DFT results

HSE06 predicts that La4PtAu2Pb (space group Cm, no. 8) has a calculated VBM–CBM gap of 0.00 eV.
r2SCAN predicts that a neutral silver vacancy in YAgS2 (space group C2/m, no. 12) (32-atom cell) has a mean outward relaxation of the nearest neighbours around the defect of -0.041 angstrom and a largest host-atom relaxation distance of 0.256 angstrom.
r2SCAN predicts that Cr substituting for Fe in EuFe4P12 (space group Im-3) (1 in 8) has a N(E) within ~0.4 eV of EF of 0.409 states/eV per atom, a DOS spin polarization near EF of 44.16 %, a net μ_spin per cell of 14.89 Bohr magnetons and a maximum spin magnetic moment on a single atom of 6.332 Bohr magnetons.
PBEsol predicts that phosphorus on the nitrogen site in FePdNi2N (space group P4/mmm, no. 123) (1 in 6) has a cell length a of 3.799 angstrom, a c of 3.820 angstrom, a mean dopant–neighbour distance over the 6 closest atoms of 2.143 angstrom and a per-atom volume change ΔV/V0 of 3.222 %.
PBEsol gives Cs2Cu2Cd2Se3S (space group Cm, no. 8) a formation energy per atom of -0.67 eV per atom.
r2SCAN gives the (10-11) surface plane of Pd3Te4 (space group R-3m, no. 166) (3.5 Å film) a surface energy σ of 0.37 J/m^2.
rVV10 predicts that a neutral H vacancy in H3SBr (space group R3m) (35-atom cell) has a net μ_spin per cell of 1 Bohr magnetons and a maximum spin magnetic moment on a single atom of 0.238 Bohr magnetons.
mBEEF predicts that the (11-20) surface plane of YTlGeBr6 (space group P312, no. 149) (3.6 Å film) (remark: doubtful: it includes the strain energy of another functional's geometry) has a surface energy σ of 0.17 J/m^2.